Computed values

| crystal | space group | functional | electronic density of states near the Fermi level (within about 0.4 eV) [states/eV per atom] | mixing energy relative to SnSi$_2$Ge$_3$ and PbSi$_2$Ge$_3$ in the I$\bar{4}$m2 structure [meV per atom] |
|---|---|---|---|---|
| SnPbSi$_4$Ge$_6$ | C222, no. 21 | PBE | 0.083 | 1.658 |